First-principles data

Formula, Case, Functional, Remark, Change from the bulk in the spacing between cation layers 1 and 2 (counted from the face with the higher vacuum level) [%]
"free-standing Hf0.5Zr0.5O2 slab (parent phase: non-polar orthorhombic Pbcn, orientation: (111), cation layers: 2)", "indexed on a 4.9 × 5.7 × 5.2 Å cell, Hf and Zr in alternate planes, bare", r2SCAN+rVV10, this method missed its lab check; it may have no barrier to the lower form; only metastable, -2.0